Computed values

We ran RPBE on a regular Si-N bond near the Si3N4/Si(001) interface (0.5 Å into the Si from interface 1, total charge 0, reaction: among the atoms of Si-N + HF, a step that breaks F-H and forms Si-F and N-H) (remark: one path at one site in one model; a more direct path may be much lower; not checked against measurements) and found that its transition-state energy, E_TS, with the bare neutral site and HF in the gas phase as the energy zero is 1.12 eV.